orthorhombic CsPaWO6 (space group Imma); r2SCAN + spin-orbit coupling; r2SCAN gap with the coupling 2.15 eV
Ba3Ca3As2P4 (space group P-62m); r2SCAN + spin-orbit coupling; r2SCAN gap with the coupling 0.34 eV
monoclinic C11H13NO (space group P21); r2SCAN + spin-orbit coupling; r2SCAN gap with the coupling 3.80 eV
monoclinic Bi3CuS5 (space group C2/m); r2SCAN + spin-orbit coupling; r2SCAN gap with the coupling 0.09 eV
monoclinic Ba2CaSnS4 (space group P2/m); r2SCAN + spin-orbit coupling; r2SCAN gap with the coupling 1.66 eV
trigonal GaSiS3 (space group P-31m); r2SCAN + spin-orbit coupling; r2SCAN gap with the coupling 1.67 eV
monoclinic Na3Sc2RhO6 (space group C2/m); r2SCAN + spin-orbit coupling; r2SCAN gap with the coupling 2.40 eV
K3Ca3IO8 (space group R-3m); r2SCAN + spin-orbit coupling; r2SCAN gap with the coupling 1.24 eV
rhombohedral Rb3NaCe3S8 (space group R-3m); r2SCAN + spin-orbit coupling; r2SCAN gap with the coupling 0.98 eV
trigonal InGeO3 (space group P-31m); r2SCAN + spin-orbit coupling; r2SCAN gap with the coupling 1.92 eV
monoclinic K2PbZn2S4 (space group C2/m); r2SCAN + spin-orbit coupling; r2SCAN gap with the coupling 1.65 eV
triclinic C10H24Br3HgN (space group P-1); r2SCAN + spin-orbit coupling; r2SCAN gap with the coupling 3.14 eV